Calculated properties

formula  space group  case  theory  remark  result
Ca2Ta2O7  C2/m  (110) surface, 10.9 Å film  HSE06 hybrid DFT  -  calculated minimum direct energy gap 5.663 eV
Fe2Se2S  C2  -  DFT (PBEsol)  -  average bond length from Se to its 4 closest atoms 2.342 angstrom; average bond length from S to its 4 closest atoms 2.249 angstrom
Cr2Co2NiPt3  Fmmm  -  HSE06 hybrid DFT  doubtful: the cell isn't fully relaxed  DOS near E_F (about ±0.4 eV) 0.396 states/eV per atom; near-E_F spin polarization -18.80 %; G_VRH 41.59 GPa; aggregate Young's modulus Y (VRH) 115.0 GPa; largest single-site spin moment (m_max) 3.394 Bohr magnetons; Poisson's ratio (Hill) 0.382
lanthanum palladium arsenide La2PdAs2  P63/mmc  Pt_Pd center, 1 in every 6 substituted  r2SCAN meta-GGA  -  lattice parameter a 4.396 angstrom; unit-cell parameter c 15.19 angstrom; mean dopant–neighbour distance over the 3 closest atoms 2.540 angstrom; relative change in volume per atom 0.001 %
hafnium zirconium chromium nitride HfZr2CrN4  I-4m2  neutral Zr_Hf center, 32-atom cell, μ_i = μ_i(pure element)  r2SCAN meta-GGA  -  E_f -0.01 eV
zirconium telluride ZrTe3  P21/m  Br_Te center (site 3 of 3), 1 in every 24 substituted  PET-OMat-S (machine-learned potential)  doubtful: it includes the strain energy of another functional's geometry  substitution energy -0.61 eV
Ga2AlB2As5  R3m  (11-20) surface, 3.7 Å film  DFT-LDA  -  VBM depth below vacuum 5.50 eV
yttrium manganese boride YMn2B2  I4/mmm  -  PBEsol+DMFT  -  largest screened d-shell local moment in the paramagnetic phase 0.863 Bohr magnetons; max. instantaneous d moment 2.083 Bohr magnetons; quasiparticle mass renormalization 2.132
intermetallic Ti3Ru8Al5  I4mm  Sn_Al center (site 1 of 5), 1 in every 10 substituted  SCAN+rVV10  -  DOS near E_F (about ±0.4 eV) 0.621 states/eV per atom
La2CoAg  P21/m  (010) surface, 11.1 Å film  HSE06 hybrid DFT  doubtful: it includes the strain energy of another functional's geometry  surface formation energy 0.73 J/m2
ordered Sn0.4Ge0.6S0.4Se0.6  Cm  Ga_Ge center (site 1 of 3), 1 in every 9 substituted  DFT (PBEsol)  -  substitution energy -0.10 eV
scandium indium nitride Sc4In3N7  R3  O_N center (site 2 of 3), 1 in every 14 substituted  r2SCAN meta-GGA  -  calculated max. energy gap near E_F 2.330 eV; calculated energy separation between the highest filled and lowest empty states 0.000 eV
A15 Nb3Sn  -  Ag_Sn center, 1 in every 8 substituted  r2SCAN+SOC  -  substitution energy 2.02 eV
intermetallic Ca6PdBi2(10-10)  P-62m  21.7 Å slab  DFT (PBEsol)  -  WF 2.92 eV
TaPt2Ni  Pmmn  (100) surface, 4.4 Å film  r2SCAN+rVV10  -  surface formation energy 2.51 J/m2
intermetallic RuAl2  Fddd  Mg_Al center, 1 in every 16 substituted  rev-vdW-DF2  -  calculated energy separation between the highest filled and lowest empty states 0.000 eV